An O atom (neighbours In at 2.13 Å (which has 5 O), In at 2.14 Å (5 O), In at 2.25 Å (6 O), In at 2.37 Å (6 O)) in amorphous oxide of In and Zn in the atomic ratio 5:1 (defect-free, quenched sample 1, rearranged to a lower form, 1 eV broadening, energy scale calibrated to ZnO's measured peak) was studied in r2SCAN with a full core hole (remark: such values missed their lab check; a learned potential made the glass), where its O K-edge onset energy (σ = 0.25 Mb) equals 531.62 eV, its O K-edge XAS centroid (528–548 eV) equals 537.89 eV, its 1st peak energy in O K-XANES (of 2 peaks) equals 533.6 eV and its O K-edge XAS peak position (peak 2 of 2) equals 537.8 eV. Within LAK with a full core hole on r2SCAN geometries, an O atom (neighbours Zn at 1.85 Å (which has 3 O), Zn at 2.02 Å (4 O), Zn at 2.02 Å (4 O), In at 2.14 Å (5 O)) in amorphous In-Ga-Zn oxide (In:Ga:Zn = 1:1:2) (defect-free, quenched sample 7, rearranged to a lower form, 1 eV broadening, energy scale calibrated to ZnO's measured peak) (remark: such values missed their lab check; a learned potential made the glass) is found to have an O K-edge onset energy (σ = 0.25 Mb) of 532.11 eV, an O K-edge XAS centroid (528–548 eV) of 538.65 eV, a 1st peak energy in O K-XANES (of 2 peaks) of 534.2 eV and an O K-edge XAS peak position (peak 2 of 2) of 536.3 eV. An O atom (neighbours Zn at 1.94 Å (which has 4 O), Zn at 1.94 Å (4 O), In at 2.14 Å (6 O); 3.61 Å from the defect) at an O vacancy (charge 0; the missing O was bonded to 1 In and 3 Zn; nearest metals In at 1.8 Å, Zn at 1.9 Å, Zn at 2.1 Å, Zn at 2.7 Å and Zn at 3.7 Å) in In-Ga-Zn oxide (amorphous, 5:1:6 metal atomic ratio) (1 eV broadening, energy scale calibrated to ZnO's measured peak) was studied in r2SCAN with half a core hole (remark: such values missed their lab check; a learned potential made the glass), where its O K-edge onset energy (σ = 0.25 Mb) equals 531.23 eV, its O K-edge XAS centroid (528–548 eV) equals 538.36 eV, its 1st peak energy in O K-XANES (of 4 peaks) equals 534.3 eV, its O K-edge XAS peak position (peak 2 of 4) equals 537.2 eV, its energy of the 3rd of 4 peaks in the O K-edge XAS spectrum equals 542.4 eV and its energy of the 4th of 4 peaks in the oxygen K-edge X-ray absorption spectrum equals 545.1 eV. An O atom (neighbours Ga at 1.83 Å (which has 4 O), Zn at 1.89 Å (4 O), Ga at 1.90 Å (5 O)) in amorphous Ga-Zn oxide (Ga:Zn = 1:1) (defect-free, quenched sample 4, 1 eV broadening, energy scale calibrated to ZnO's measured peak) was studied in LAK with a full core hole on r2SCAN geometries (remark: such values missed their lab check; a learned potential made the glass), where its O K-edge onset energy (σ = 0.25 Mb) equals 532.39 eV, its O K-edge XAS centroid (528–548 eV) equals 538.99 eV, its 1st peak energy in O K-XANES (of 5 peaks) equals 534.2 eV, its O K-edge XAS peak position (peak 2 of 5) equals 536.3 eV, its energy of the 3rd of 5 peaks in the O K-edge XAS spectrum equals 538.2 eV and its energy of the 4th of 5 peaks in the oxygen K-edge X-ray absorption spectrum equals 540.6 eV. An O atom (neighbours Ga at 1.89 Å (which has 5 O), In at 2.11 Å (5 O), In at 2.27 Å (6 O), In at 2.40 Å (6 O)) in amorphous oxide of In and Ga in the atomic ratio 2:1 (defect-free, quenched sample 8, 1 eV broadening, energy scale calibrated to ZnO's measured peak) was studied in LAK with a full core hole on r2SCAN geometries (remark: such values missed their lab check; a learned potential made the glass), where its O K-edge onset energy (σ = 0.25 Mb) equals 531.88 eV, its O K-edge XAS centroid (528–548 eV) equals 538.48 eV, its 1st peak energy in O K-XANES (of 3 peaks) equals 534.7 eV, its O K-edge XAS peak position (peak 2 of 3) equals 536.9 eV and its energy of the 3rd of 3 peaks in the O K-edge XAS spectrum equals 538.8 eV. An O atom (neighbours Zn at 1.92 Å (which has 4 O), In at 2.07 Å (4 O), In at 2.12 Å (4 O); 1.87 Å from the defect) at an O vacancy (charge +2; the missing O was bonded to 1 In, 1 Ga and 1 Zn; nearest metals Zn at 1.8 Å, In at 2.3 Å, Ga at 2.5 Å, Ga at 3.5 Å and In at 4.0 Å) in amorphous InGaZnO4 of low density (5.24 g/cm³) (1 eV broadening, energy scale calibrated to ZnO's measured peak) was studied in LAK with a full core hole on r2SCAN geometries (remark: such values missed their lab check; a learned potential made the glass; includes a lasting rearrangement of the glass), where its O K-edge onset energy (σ = 0.25 Mb) equals 531.45 eV, its O K-edge XAS centroid (528–548 eV) equals 538.17 eV, its 1st peak energy in O K-XANES (of 3 peaks) equals 532.9 eV, its O K-edge XAS peak position (peak 2 of 3) equals 535.8 eV and its energy of the 3rd of 3 peaks in the O K-edge XAS spectrum equals 545.7 eV. Within LAK with a full core hole on r2SCAN geometries, a hydroxyl's O at interstitial H (charge +1) in amorphous oxide of In and Zn in the atomic ratio 1:5 (remark: such values missed their lab check; a learned potential made the glass; some sites include a lasting rearrangement of the glass) is found to have a ⟨E$_{onset}$⟩ of the O K edge (mean of 27 sites, σ$_{abs}$ = 0.25 Mb, broadening 1 eV, aligned to exp. ZnO peak) of 533.38 eV, a min E$_{onset}$ of the O K edge (27 sites, σ$_{abs}$ = 0.25 Mb, broadening 1 eV, aligned to exp. ZnO peak) of 531.99 eV, a max E$_{onset}$ of the O K edge (27 sites, σ$_{abs}$ = 0.25 Mb, broadening 1 eV, aligned to exp. ZnO peak) of 534.00 eV, a standard deviation (1σ) of the O K-edge absorption onset over 27 sites of 0.38 eV, a ⟨E$_{onset}$⟩ of O K-edge XAS over the 6 sites bound to 1 In and 2 Zn (σ = 0.25 Mb, 1 eV smearing, energy scale set by the measured ZnO peak) of 533.43 eV and an onset energy E$_{onset}$ of the O K absorption edge at 0.25 Mb (average of the 19 sites with a first coordination shell of 3 Zn, 1 eV broadening, calibrated against the measured ZnO peak) of 533.37 eV. Within LAK with a full core hole on r2SCAN geometries, an O atom (neighbours Ga at 1.82 Å (which has 4 O), Ga at 1.88 Å (4 O), In at 2.23 Å (6 O); 1.76 Å from the defect) at an O vacancy (charge +2; the missing O was bonded to 1 In and 2 Ga; nearest metals Ga at 1.9 Å, Ga at 2.3 Å, In at 2.5 Å, In at 3.0 Å and Ga at 3.2 Å) in In-Ga-Zn oxide (amorphous, 2:3:1 metal atomic ratio) (1 eV broadening, energy scale calibrated to ZnO's measured peak) (remark: such values missed their lab check; a learned potential made the glass) is found to have an O K-edge onset energy (σ = 0.25 Mb) of 532.54 eV, an O K-edge XAS centroid (528–548 eV) of 538.38 eV, a 1st peak energy in O K-XANES (of 4 peaks) of 535.1 eV, an O K-edge XAS peak position (peak 2 of 4) of 537.4 eV, an energy of the 3rd of 4 peaks in the O K-edge XAS spectrum of 540.6 eV and an energy of the 4th of 4 peaks in the oxygen K-edge X-ray absorption spectrum of 546.8 eV.